Calculated properties

According to DFT-r2SCAN, Nowotny–Juza LiCdP has a net magnetic moment of 0.0 μB/atom. According to r²SCAN+rVV10, the La-Au compound LaAu (Cmcm, orthorhombic) has a volume of 27 Å³/atom. According to DFT-HSE06, BaPbCl<sub>4</sub> (barium lead chloride) (I4<sub>1</sub>/amd, tetragonal) has a calculated least direct gap of 5.29 eV. At the DFT-HSE06 level, LiAgTa<sub>2</sub>O<sub>6</sub> (lithium silver tantalum oxide) (R3, rhombohedral) shows a calculated least direct gap of 3.90 eV and a calculated band gap with spin-orbit coupling of 3.81 eV.